Calculations on gaseous Ta(NH2)5 (name: pentaamidotantalum) with ωB97M-V//ωB97X-D3(BJ) yield a N 2p character of the orbital vacated on vertical ionization of 98 % and a root-mean-square (RMS) radius of the orbital from which the electron is removed in vertical ionization of 2.2 Å. Calculations on gaseous Cu(OH)(Me-amd) (name: (N,N'-dimethylacetamidinato)(hydroxo)copper) with ωB97M-V//ωB97X-D3(BJ) yield a N 2p character of the orbital vacated on vertical ionization of 83 %, a H 1s character of the orbital vacated on vertical ionization of 10 % and a root-mean-square (RMS) radius of the orbital from which the electron is removed in vertical ionization of 1.8 Å. With ωB97M-V//ωB97X-D3(BJ), we obtain for gaseous SiH3(NHtBu) (name: (tert-butylamino)silane) a N 2p character of the orbital vacated on vertical ionization of 71 %, a H 1s character of the orbital vacated on vertical ionization of 14 %, a C 2p character of the orbital vacated on vertical ionization of 12 % and a root-mean-square (RMS) radius of the orbital from which the electron is removed in vertical ionization of 1.6 Å. Calculations on gaseous SiF3(Me-amd) (name: (N,N'-dimethylacetamidinato)trifluorosilane) with ωB97M-V//ωB97X-D3(BJ) yield a N 2p character of the orbital vacated on vertical ionization of 83 %, a H 1s character of the orbital vacated on vertical ionization of 11 % and a root-mean-square (RMS) radius of the orbital from which the electron is removed in vertical ionization of 1.8 Å. Calculations on gaseous ZrCl3(NMe2) (name: trichloro(dimethylamido)zirconium) with ωB97M-V//ωB97X-D3(BJ) yield a N 2p character of the orbital vacated on vertical ionization of 62 %, a H 1s character of the orbital vacated on vertical ionization of 16 %, a Zr 4d character of the orbital vacated on vertical ionization of 9 %, a Cl 3p character of the orbital vacated on vertical ionization of 7 %, a C 2p character of the orbital vacated on vertical ionization of 4 % and a root-mean-square (RMS) radius of the orbital from which the electron is removed in vertical ionization of 1.7 Å. With ωB97M-V//ωB97X-D3(BJ), we obtain for gaseous SnCl(NMe2)2 (name: chlorobis(dimethylamido)tin) (remark: spin-contaminated) a N 2p character of the orbital vacated on vertical ionization of 54 %, a Sn 5s character of the orbital vacated on vertical ionization of 13 %, a Sn 5p character of the orbital vacated on vertical ionization of 12 %, a H 1s character of the orbital vacated on vertical ionization of 10 %, a Cl 3p character of the orbital vacated on vertical ionization of 5 % and a root-mean-square (RMS) radius of the orbital from which the electron is removed in vertical ionization of 2.0 Å. With ωB97M-V//ωB97X-D3(BJ), we obtain for gaseous Si(NH2)(NMe2) (name: amido(dimethylamido)silicon) a N 2p character of the orbital vacated on vertical ionization of 36 %, a Si 3p character of the orbital vacated on vertical ionization of 26 %, a Si 3s character of the orbital vacated on vertical ionization of 23 %, a H 1s character of the orbital vacated on vertical ionization of 8 % and a root-mean-square (RMS) radius of the orbital from which the electron is removed in vertical ionization of 1.9 Å.